Simulation summary

[transition-state theory on optB88-vdW//r2SCAN+rVV10] amorphous TiO2 film surface with an areal OH density of 4.1/nm², reaction O-H* + Hf(NMe2)4 → O-Hf(NMe2)3* + HNMe2 (Hf(NMe2)4 = tetrakis(dimethylamido)hafnium), 1.46 nm² cell, gas at 10 Pa (remark: r2SCAN+rVV10 missed its lab check on sticking probabilities; one patch of a glass that a learned potential made): log10 of the rate constant of the reverse reaction in s⁻¹ at 250 °C = 3.4, log10 of the reaction probability per impingement at T = 250 °C = 0.0
[DFT-HSE06] InGaZnO4 (P2/m, monoclinic), vacancy–hafnium complex (V_Ga–Hf_In), Ga and Zn ordered in rows, charge -1, spin 1/2, on the In site with 6 O at a mean 2.19 Å, about C1 symmetry, nucleus: O with 2 Zn at 1.96 Å and 1 Ga at 2.17 Å, with the most spin: a_iso(¹⁷O) = -51.1 MHz, axial component of the ¹⁷O hyperfine tensor, (A∥ − A_iso)/2 = -129 MHz, C_Q(¹⁷O) = -14.4 MHz, asymmetry parameter η = 0.10, Voronoi atomic spin population ρ = 0.885 electrons, integrated s spin density inside the atomic PAW sphere = 0.013 electrons
[scalar-relativistic ωB97M-V] isolated neutral Ge–Zr diatomic system, lowest electronic state found, relative to the separate atoms (remark: not checked against measurements): pair potential V(r) at r = 0.7 Å = 610.7 eV, pair potential V(r) at r = 0.8 Å = 365.8 eV, pair potential V(r) at r = 0.9 Å = 230.9 eV, pair potential V(r) at r = 1 Å = 149.7 eV, pair potential V(r) at r = 1.1 Å = 97.91 eV, pair potential V(r) at r = 1.2 Å = 64.12 eV
[B3LYP-D4/C-PCM] second transition state in the aqueous cleavage of the Si-N bond of Si(NH2)3-NH2 (a cluster model of silicon nitride) by two HF, 3 further explicit waters, etchant at 1 mol/L, its parts already together, associative path; at this point: 2 H transfers: Si–N distance to the leaving group = 1.990 Å, magnitude of the imaginary frequency ν‡ = 366 cm⁻¹
[CCSD(T)//ωB97X-D3(BJ)] the gas-phase dissociative electron attachment e⁻ + EtPO3H2 → CH2P(O)(OH)2 + CH3⁻, parent molecule: ethylphosphonic acid (remark: not checked against measurements): 0 K thermochemical threshold energy = 3.78 eV
[DFT-r2SCAN] an interstitial N2 molecule in amorphous In-Ga-Zn oxide (In:Ga:Zn = 2:1:2), at a site beside a void where it rests at charge 0 as an N2 molecule, with N bonded to no metal, and N bonded to Zn at 2.41 Å, Fermi level at the conduction band minimum, against N2 gas (remark: a learned potential made the glass; not checked against measurements; without dispersion; one site in one model): E_f (q = 0) = 1.11 eV
[vdW-DF2] CpH adsorbed on bare Mo(110), coverage 0.89 per nm², intact: shortest adsorbate–surface C–Mo distance = 2.35 Å
[harmonic transition-state theory on rev-vdW-DF2] SiCH3* → CH3* + Si* on Ru(0001) (remark: this method missed its lab check on barriers): log10 k_fwd (s⁻¹) at 200 °C = 1.0, log10 k_fwd (s⁻¹) at 300 °C = 2.9, log10 k_fwd (s⁻¹) at 400 °C = 4.3, log10 of the reverse rate coefficient in s⁻¹ per surface site at 300 °C, for unit coverages of the reacting species = 5.9
[HSE06 ΔSCF on r2SCAN+rVV10 geometries] α-cristobalite SiO2(101) with 4.9 single silanols per nm², N atom (in C12H33N4Ti; bonded to 2 C and Ti; N-C 1.45 to 1.46 Å, N-Ti 1.90 Å; one of 2 alike) of reacted Ti(NEtMe)4 (turned into C12H33N4Ti (with H from the slab, on O)), coverage 0.61 per nm² (remark: its lab check passed, but had no case like this; other products may be lower): N 1s XPS binding energy referred to the vacuum level of the surface before adsorption and calibrated to a single measured peak = 402.99 eV
[r2SCAN+rVV10//rev-vdW-DF2] step in which adsorbed TiF4 and adsorbed AlCl3 react to give adsorbed AlCl3F and adsorbed TiF3 on Al-terminated Al3Ti(110) (remark: this method puts whole depositions too far uphill; may include the slab's own magnetism): energy of reaction with all species adsorbed separately = 0.81 eV
[binary-encounter-Bethe (BEB) theory on Hartree-Fock orbitals with an ωB97M-V threshold] gaseous InMe2(OSiMe3), name: dimethyl(trimethylsiloxo)indium (remark: not checked against measurements): electron collisional ionisation rate coefficient in a Maxwellian plasma with kT_e = 2 eV = 4.3e-16 m³/s, electron collisional ionisation rate coefficient in a Maxwellian plasma with kT_e = 3 eV = 3.8e-15 m³/s, electron collisional ionisation rate coefficient in a Maxwellian plasma with kT_e = 5 eV = 2.7e-14 m³/s, electron collisional ionisation rate coefficient in a Maxwellian plasma with kT_e = 10 eV = 1.5e-13 m³/s
[DFT-r2SCAN] beta-Si3N4, silicon-on-nitrogen antisite, on the N site with 3 Si neighbours at a mean 1.73 Å, net spin 1 μB at charge 0 and 0 μB at charge -1, in a metastable form at charge -1 (remark: one charge is never the lowest (negative U); such energies were too low in their lab check): E_em^vert (e⁻ capture, initial q = 0) = 0.69 eV, vertical absorption energy for exciting an electron from the defect at charge -1 to the conduction band = 2.09 eV, vertical photoluminescence energy for hole capture at charge -1 = 2.90 eV, vertical optical ionization energy, hole to the valence band, initial charge state 0 = 4.30 eV
[harmonic transition-state theory on RPBE//rev-vdW-DF2] decomposition of chemisorbed or physisorbed AlI3 to surface-bound AlI2 and I on Al/Sc-terminated Al3Sc(111): log10 k_fwd (s⁻¹) at 200 °C = 10.9, log10 k_fwd (s⁻¹) at 300 °C = 11.1, log10 k_fwd (s⁻¹) at 400 °C = 11.3, log10 of the reverse rate coefficient in s⁻¹ per surface site at 300 °C, for unit coverages of the reacting species = 10.4, log10 of the reaction probability per incident gas molecule at 300 °C = 0.0
[r2SCAN+rVV10] clean AlN(10-10), band of the wag of NH2 bonded to Al and N (one mode per cell) at the reacting site after the step N2H4(g) → N2H3* + H* (at two bonded surface atoms (bare Al and bare N)), 1.2 nm² cell (remark: the product may have lower forms): harmonic vibrational frequency = 1196 cm⁻¹, harmonic frequency of the deuterated isotopologue (D replacing H) = 873 cm⁻¹
[HSE06 on r2SCAN geometries] Al-substituted Si3Ge (P-4m2, 4.17% of the Si sublattice, dopant concentration 1.5×10²¹ cm⁻³), ordered alloy, periodic array of neutral dopants, site beside 2 Si and 2 Ge, at the undoped r2SCAN lattice, site symmetry mm2, no spin-orbit coupling (remark: not checked against measurements; another form is close in energy, and other methods may prefer it): E_VBM − E_F = 0.386 eV, E_C − E_F = 1.171 eV
[DFT-PBEsol] TiSi2 (Cmcm, orthorhombic), anti-site disordering, long-range order parameter 0.50, where 1 is ordered and 0 random (remark: the lattice partly rebuilt itself on relaxing; a cell changed shape, which a film might not allow): typical Ti–Ti nearest-neighbor distance = 2.82 Å, typical separation of Ti from its nearest Si neighbour = 2.53 Å, typical Si–Si nearest-neighbor distance = 2.46 Å
[ωB97X-D3(BJ)] gaseous IrO2F⁺, doublet, cation of: fluorodioxoiridium: vibrational wavenumber in the harmonic approximation (mode 1 out of 6, lowest first) = 124 cm⁻¹, vibrational wavenumber in the harmonic approximation (mode 2 out of 6, lowest first) = 173 cm⁻¹, vibrational wavenumber in the harmonic approximation (mode 3 out of 6, lowest first) = 291 cm⁻¹, vibrational wavenumber in the harmonic approximation (mode 4 out of 6, lowest first) = 765 cm⁻¹, vibrational wavenumber in the harmonic approximation (mode 5 out of 6, lowest first) = 887 cm⁻¹, vibrational wavenumber in the harmonic approximation (mode 6 out of 6, lowest first) = 1132 cm⁻¹
[DFT-r2SCAN] P at the Σ3 (111)[1-10] symmetric tilt grain boundary in fcc Ir, substituting for Ir 2.2 Å from the boundary plane, one solute atom per 0.77 nm² (remark: this method missed its lab check): solute binding energy relative to a substitutional site in bulk Ir, negative if bound = -0.17 eV
[DFT (LDA)] Pca2₁ HfO2 with La on 12.5% and Ta on 12.5% of the cation sites, stress-free, one quasi-random Hf24La4Ta4O64 cell (remark: not checked against measurements): average high-frequency dielectric constant ε_∞ = 5.30
[ωB97X-D3(BJ)] gaseous CoCl2(OH2), name: aquadichlorocobalt: shortest centre–ligand Co–Cl bond distance = 2.147 Å, largest Co–Cl separation between centre and ligand = 2.157 Å, r(Co-O) = 2.093 Å, θ_Cl-Co-Cl = 161 °, θ_min(Cl–Co–O) = 97 °, largest Cl–Co–O bond angle = 102 °
[optB88-vdW//rev-vdW-DF2] reaction NiCl* → Ni* + Cl* on Al/Ni-terminated NiAl(110) precovered with 6.4 CH per nm², 0.94 nm² cell (remark: the same calculation in rev-vdW-DF2 missed its lab check on clean surfaces' barriers; the layer has a lower arrangement that the search missed; counts from the reactant's rearranged layer): E_TS(covered) − E_TS(clean), both relative to the gas phase = -0.17 eV
[DFT (LDA)] monoclinic HfO2, space group P21/c, doped with manganese (6.25% of cation sites) and containing 3.12% compensating oxygen vacancies, stress-free, one quasi-random Hf30Mn2O62 cell (remark: not checked against measurements): shortest cell edge in the pseudocubic setting = 5.059 Å, length of the middle pseudocubic axis = 5.112 Å, longest pseudocubic lattice constant = 5.230 Å
[transition-state theory on HSE06-D3(BJ)//r2SCAN+rVV10] Cu2O(100) surface bearing 5.6 bridging OH groups per nm², representing the native oxide of copper, reaction O-H* + HfCl4 → O-HfCl3* + HCl, 1.43 nm² cell, gas at 10 Pa (remark: r2SCAN+rVV10 missed its lab check on sticking probabilities; with estimated vibrations): k_B T² d ln k/dT for the reaction from the adsorbed state at 250 °C = 0.93 eV, log10(k/s⁻¹) from the adsorbed state at 250 °C = 4.2, log10 of the rate constant of the reverse reaction in s⁻¹ at 250 °C = 12.5, log10 of the reaction probability per impingement at T = 250 °C = 0.0
[optB88-vdW//rev-vdW-DF2] the reaction Co(acac)2(g) + 2 SiH2I2(g) → CoSi2(s) + 2 CH3CCH(g) + 2 HCHO(g) + 2 CO(g) + H2(g) + 4 HI(g), acac: acetylacetonate (remark: this method missed its lab check, putting depositions too far uphill): E_elec(products) − E_elec(reactants) = 9.63 eV, reaction free energy ΔG(T = 200 °C, p_i = 1 bar for each gas) = 3.07 eV, reaction free energy ΔG(T = 300 °C, p_i = 1 bar for each gas) = 1.89 eV, reaction free energy ΔG(T = 400 °C, p_i = 1 bar for each gas) = 0.72 eV